r²SCAN gives Pt in I4/mmm, no. 139 a mean Bader basin volume (Pt) of 15.5 Å³.

r²SCAN predicts that YCoSi$_2$ in P2$_1$/m, no. 11 has a nearest neighbours (Co–Si) of 2.24 Å and a nearest neighbours (Y–Si) of 2.90 Å.

r²SCAN predicts that Pt$_{12}$Cu$_3$Ga in P4/mmm, no. 123 has an absorption of a small sphere in water (400 to 700 nm) of 15 μm²/μm³ and an absorption of a small sphere in water (700 to 1350 nm) of 2.6 μm²/μm³.

r²SCAN gives CuInTiS$_3$ in P2$_1$/m, no. 11 an electron mass (along b) of 0.62 m_e, an electron mass (at 11° from [10−1]) of 1.1 m_e and an electron mass (at 5° from [101]) of 6.6 m_e.